Simulation summary

ωB97X-D3(BJ) gives gaseous SnH3Me (name: trihydrido(methyl)tin) a r(Sn-H) (center to ligand) of 1.705 angstrom, a distance between the tin and carbon atoms of 2.132 angstrom, an angle subtended at Sn by C and H of 110 ° and a hydrogen–tin–hydrogen angle of 109 °. PBE0-D3(BJ) gives gaseous SnHI3 a Sn-H bond length (central atom to ligand) of 1.703 angstrom, a Sn-I bond length (central atom to ligand) of 2.668 angstrom, an IAO charge on the central Sn of 0.66 e and a QTAIM charge on the central Sn of 1.37 e. ωB97X-D3(BJ) predicts that gaseous SnHMe3⁺ (doublet, cation of: hydridotrimethyltin) has a r(Sn-H) (center to ligand) of 1.694 angstrom, a shortest central atom–ligand distance d(Sn–C) of 2.100 angstrom, a maximum centre-to-ligand Sn–C distance of 2.519 angstrom, a smallest ∠(C–Sn–C) of 97 °, a max. bond angle C-Sn-C of 121 ° and a smallest ∠(C–Sn–H) of 94 °. ωB97X-D3(BJ) predicts that the gas-phase ligand exchange SnCl2 + Si2H6 → SnHCl + SiH3SiH2Cl has a r(Sn–H) for the bond formed in the first product of 1.77 angstrom, a Sn–H Mayer bond order in the first product (new bond) of 0.96, a partial atomic charge (Hirshfeld) on Sn in product 1 of 0.39 e, a Si-Cl distance (new bond, second product) of 2.06 angstrom, a MBO of the newly formed Si–Cl bond in product 2 of 1.11 and a Hirshfeld atomic charge of silicon at the reaction centre in the second product of 0.25 e. ωB97X-D3(BJ) predicts that gaseous SnH2Cl2⁺ (doublet, cation of: dichlorodihydridotin) has a r(Sn-H) (center to ligand) of 1.670 angstrom, a r(Sn-Cl) (center to ligand) of 2.378 angstrom, a chlorine–tin–chlorine angle of 68 °, an angle subtended at Sn by Cl and H of 110 ° and a hydrogen–tin–hydrogen angle of 132 °. ωB97X-D3(BJ) predicts that gaseous SnH2Et⁻ (singlet, anion of: ethyldihydridotin) has a r(Sn-H) (center to ligand) of 1.799 angstrom, a r(Sn-C) (center to ligand) of 2.231 angstrom, an angle subtended at Sn by C and H of 94 ° and a hydrogen–tin–hydrogen angle of 93 °. ωB97X-D3(BJ) predicts that gaseous SnH(vinyl)⁻ (doublet, anion of: hydrido(vinyl)tin) has a r(Sn-H) (center to ligand) of 1.800 angstrom, a r(Sn-C) (center to ligand) of 2.197 angstrom and an angle subtended at Sn by C and H of 93 °. ωB97X-D3(BJ) predicts that gaseous SnH2Me⁺ (singlet, cation of: dihydrido(methyl)tin) has a r(Sn-H) (center to ligand) of 1.685 angstrom, a distance between the tin and carbon atoms of 2.090 angstrom, a smallest ∠(C–Sn–H) of 121 °, a largest carbon–tin–hydrogen bond angle of 122 ° and a hydrogen–tin–hydrogen angle of 117 °. ωB97X-D3(BJ) gives gaseous SnH2(NH2) (name: amidodihydridotin) a r(Sn-H) (center to ligand) of 1.721 angstrom, a distance between the tin and nitrogen atoms of 2.030 angstrom, a hydrogen–tin–hydrogen angle of 110 ° and an angle subtended at Sn by H and N of 104 °. ωB97X-D3(BJ) predicts that gaseous SnH2(OH)2⁺ (doublet, cation of: dihydridodihydroxotin) has a r(Sn-H) (center to ligand) of 1.669 angstrom, a r(Sn-O) (center to ligand) of 2.024 angstrom, a hydrogen–tin–hydrogen angle of 133 °, a smallest ∠(H–Sn–O) of 106 °, a largest hydrogen–tin–oxygen bond angle of 113 ° and an oxygen–tin–oxygen angle of 67 °. PBE0-D3(BJ) predicts that gaseous SnH3(tBu) has a Sn-H bond length (central atom to ligand) of 1.714 angstrom, a Sn-C bond length (central atom to ligand) of 2.176 angstrom, an IAO charge on the central Sn of 0.65 e and a QTAIM charge on the central Sn of 1.40 e. ωB97X-D3(BJ) predicts that gaseous SnH2I (name: dihydridoiodotin) has a r(Sn-H) (center to ligand) of 1.715 angstrom, a distance between the tin and iodine atoms of 2.646 angstrom, a hydrogen–tin–hydrogen angle of 110 ° and an angle subtended at Sn by H and I of 107 °. ωB97X-D3(BJ) gives gaseous SnH(NMe2) (name: (dimethylamido)hydridotin) a r(Sn-H) (center to ligand) of 1.773 angstrom, a distance between the tin and nitrogen atoms of 2.009 angstrom and an angle subtended at Sn by H and N of 92 °. PBE0-D3(BJ) gives gaseous SnH2(PH3) a Sn-H bond length (central atom to ligand) of 1.778 angstrom, a Sn-P bond length (central atom to ligand) of 2.672 angstrom, an IAO charge on the central Sn of 0.04 e and a QTAIM charge on the central Sn of 0.72 e. PBE0-D3(BJ) predicts that gaseous SnH3(NCO) has a Sn-H bond length (central atom to ligand) of 1.700 angstrom, a Sn-N bond length (central atom to ligand) of 2.025 angstrom, an IAO charge on the central Sn of 0.91 e and a QTAIM charge on the central Sn of 1.66 e. ωB97X-D3(BJ) gives gaseous SnH2(tBu)⁺ (singlet, cation of: (tert-butyl)dihydridotin) a r(Sn-H) (center to ligand) of 1.696 angstrom, a r(Sn-C) (center to ligand) of 2.136 angstrom, an angle subtended at Sn by C and H of 123 ° and a hydrogen–tin–hydrogen angle of 114 °. PBE0-D3(BJ) gives gaseous SnH2Me2 a Sn-H bond length (central atom to ligand) of 1.716 angstrom, a Sn-C bond length (central atom to ligand) of 2.144 angstrom, an IAO charge on the central Sn of 0.87 e and a QTAIM charge on the central Sn of 1.49 e. ωB97X-D3(BJ) gives gaseous SnH2(SiH3) (name: dihydrido(silyl)tin) a r(Sn-H) (center to ligand) of 1.711 angstrom, a distance between the tin and silicon atoms of 2.535 angstrom, a hydrogen–tin–hydrogen angle of 108 ° and an angle subtended at Sn by H and Si of 112 °. ωB97X-D3(BJ) predicts that gaseous SnH2Et2⁻ (doublet, anion of: diethyldihydridotin) (remark: the ion is at best metastable) has a r(Sn-H) (center to ligand) of 1.903 angstrom, a r(Sn-C) (center to ligand) of 2.203 angstrom, a carbon–tin–carbon angle of 100 °, a smallest ∠(C–Sn–H) of 93 °, a largest carbon–tin–hydrogen bond angle of 94 ° and a hydrogen–tin–hydrogen angle of 169 °. ωB97X-D3(BJ) gives gaseous SnH(OH)2 (name: hydridodihydroxotin) a r(Sn-H) (center to ligand) of 1.737 angstrom, a shortest central atom–ligand distance d(Sn–O) of 1.961 angstrom, a maximum centre-to-ligand Sn–O distance of 1.976 angstrom, a smallest ∠(H–Sn–O) of 105 °, a largest hydrogen–tin–oxygen bond angle of 111 ° and an oxygen–tin–oxygen angle of 100 °. ωB97X-D3(BJ) gives gaseous SnH3(NEt2)⁺ (doublet, cation of: (diethylamido)trihydridotin) a r(Sn-H) (center to ligand) of 1.684 angstrom, a distance between the tin and nitrogen atoms of 2.158 angstrom, a smallest ∠(H–Sn–H) of 116 °, a max. bond angle H-Sn-H of 117 °, a smallest ∠(H–Sn–N) of 99 ° and a largest hydrogen–tin–nitrogen bond angle of 103 °. ωB97X-D3(BJ) gives gaseous SnH2(OMe2) (name: (dimethyl ether)dihydridotin) a r(Sn-H) (center to ligand) of 1.775 angstrom, a distance between the tin and oxygen atoms of 2.359 angstrom, a hydrogen–tin–hydrogen angle of 92 °, a smallest ∠(H–Sn–O) of 84 ° and a largest hydrogen–tin–oxygen bond angle of 86 °. PBE0-D3(BJ) predicts that gaseous SnH2(C2H4) has a Sn-H bond length (central atom to ligand) of 1.764 angstrom, a smallest Sn-C interatomic distance, central atom to ligand of 2.502 angstrom, a longest center-to-ligand Sn-C distance of 2.699 angstrom, an IAO charge on the central Sn of 0.23 e and a QTAIM charge on the central Sn of 0.81 e. ωB97X-D3(BJ) predicts that gaseous SnH(CF3)⁺ (doublet, cation of: hydrido(trifluoromethyl)tin) has a distance between the tin and hydrogen atoms of 1.726 angstrom, a distance between the tin and carbon atoms of 2.307 angstrom and an angle subtended at Sn by C and H of 112 °.